First-principles data

Within PBEsol, W$_{3}$TaNb$_{2}$Pt$_{6}$ in C2/m is found to have a calculated band gap of 0.00 eV.

A sheet of In3Ga3SeTe5 in Cm (1 layer) was studied in HISS, where its calculated band gap equals 2.30 eV.

Within HSE12s, Au$_{5}$Zn$_{2}$Al$_{2}$ in C2/m is found to have a calculated band gap of 0.00 eV.

The (110) surface of Au4GeBi2 in P21/m (9.0 Å film) was studied in r²SCAN, where its calculated band gap equals 0.00 eV.

SbScO3 in R3m was studied in r²SCAN+rVV10, where its calculated band gap equals 3.79 eV.

The (010) face of MgBi$_{2}$O$_{4}$ in C2/m (8.4 Å thick) was studied in PBEsol, where its calculated band gap equals 2.04 eV.

The (100) face of FrNa$_{2}$P in Pmmn (7.4 Å thick) was studied in HSE06, where its calculated band gap equals 0.22 eV.

Within HSE06, YTaN$_{2}$ in P6$_{3}$/mmc is found to have a calculated band gap of 0.00 eV.